Calculated properties

Calculations on BaSrSI<sub>2</sub> [P1] with TM (remark: doubtful: it includes the strain energy of another functional's geometry) yield an energy of mixing from Sr2SI2 and Ba2SI2 in the R-3m structure of 5.998 meV/atom.